First-principles data

Formula, Symmetry, System, Functional, Remark, Formation energy [eV]
MoVS4, P-3m1, "neutral V vacancy, 48-atom cell, from the pure elements", r2SCAN+D3(BJ)-ATM, doubtful: it includes the strain energy of another functional's geometry, 5.96
cadmium metastannate, R32, "neutral O-site vacancy (V_O) (4-fold site), 30-atom cell, chemical potentials of the pure elements", DFT (PBE), doubtful: it includes the strain energy of another functional's geometry, 2.94
B1 strontium monoselenide, -, "neutral Se-site vacancy (V_Se), in the selenium-rich limit, using a cell of 32 atoms", PET-OMat-S (machine-learned potential), -, 4.58
zinc-blende InAs, F-43m, "neutral In-on-As antisite, 32-atom cell, In-rich", DFT (PBE), -, 1.66
Ge3Si3C2, P3m1, "neutral Ge-site vacancy (V_Ge) (next to 1 C), 32-atom cell, chemical potentials of the pure elements", PET-OMat-S (machine-learned potential), -, -0.79
In2AlPAs2, Cm, "neutral P vacancy, 36-atom cell, from the pure elements", vdW-DF-cx, doubtful: it includes the strain energy of another functional's geometry, 2.60
In3Al2GaN6, P31m, "neutral In-site vacancy (V_In), 36-atom cell, chemical potentials of the pure elements", PET-OMat-S (machine-learned potential), -, 5.76
InFeO3, P63/mmc, "neutral In-site vacancy (V_In), 30-atom cell, chemical potentials of the pure elements", DFT (PBEsol), doubtful, 2.97